We ran HSE06 on a (100)-oriented BaInAlTe₄ surface (P4/nbm) (12.8 Å slab) and found that its nearest-neighbor distance averaged over all atoms is 2.795 angstrom, its film thickness (nucleus to nucleus) is 11.68 angstrom and its shortest nearest-neighbor distance is 2.624 angstrom.
When a neutral Ni vacancy (site 1 of 3) in PdNi3N (C2/m) (30-atom cell, from the pure elements) is calculated with r²SCAN, the formation enthalpy is 0.74 eV.
When a free-standing 2D crystal of ScSbSe₂Te is calculated with r²SCAN, the cell length a is 4.002 angstrom, the b-axis length is 10.85 angstrom and the out-of-plane distance between the outermost atoms is 6.950 angstrom.
We ran HSE06 on a (112̄0)-oriented RbIrTe₂ surface (R3̄m) (8.2 Å slab) and found that its E_vac − E_VBM is 3.64 eV.